DFT results

| Compound | Space group | System | Method | Remark | Result |
|---|---|---|---|---|---|
| In2GeHfO7 | Cm, no. 8 | - | DFT (PBEsol) | doubtful | harmonic mean of the directional hole effective masses 3.464 mₑ |
| In3P2As | P3m1, no. 156 | -1% biaxial strain in the (0001) plane | PBE0 | - | theoretical minimum direct energy gap 1.834 eV |
| KLiSnN2 | P-4m2, no. 115 | - | DFT (PBEsol) | - | theoretical minimum direct energy gap 0.726 eV |
| CsAuSe | Cmcm, no. 63 | - | r2SCAN meta-GGA | - | lowest zone-center optical phonon frequency (negative if imaginary) 12.66 cm-1 |
| HfZrN2 | R-3m, no. 166 | -2.25% biaxial strain in the (0001) plane, other dimensions held | r2SCAN meta-GGA | - | DOS near EF (about ±0.2 eV) 0.281 states/eV per atom; average electron speed at the Fermi level 8.976 10⁵ m/s |
| KScAg4O4 | I-4m2, no. 119 | - | DFT-LDA | - | CBM effective mass 0.33 mₑ |
| SnPbGe2 | Pmm2 | - | DFT (PBE) | - | lattice parameter along the a axis 4.340 Å; unit-cell parameter b 4.493 Å; cell length c 6.465 Å; density ρ 6.205 g cm⁻³; mean nearest-neighbour (NN) spacing 2.658 Å; shortest Sn–neighbor distance in the first coordination shell 2.710 Å |
| Al2S3 (aluminium sulphide) | R-3c, no. 167 | -1.5% biaxial strain in the (0001) plane | PET-MAD-S 1.6 (machine-learned potential) | without LO-TO splitting | highest optical phonon frequency at Γ 437 cm-1 |
| Pt8GeSi7 | Cm, no. 8 | -0.5% biaxial strain in the (010) plane | DFT (PBE) | - | DOS near EF (about ±0.4 eV) 0.261 states/eV per atom; total energy per atom referenced to zero strain 0.616 meV atom⁻¹; mean in-plane stress σ∥ (positive = tensile) -1.211 GPa |
| Al3GaBi4 | P-43m, no. 215 | +0.5% biaxial strain in the (001) plane | PET-MAD-S 1.6 (machine-learned potential) | - | total energy per atom referenced to zero strain 0.249 meV atom⁻¹; mean in-plane stress σ∥ (positive = tensile) 0.280 GPa |
| L11 CuPt | R-3m | on the lattice of NiPt | AM05 | - | DOS near EF (about ±0.2 eV) 0.416 states/eV per atom; average electron speed at the Fermi level 7.487 10⁵ m/s |
| B4N3As | Pmm2, no. 25 | - | GFN1-xTB (tight binding) | - | theoretical energy gap 2.38 eV |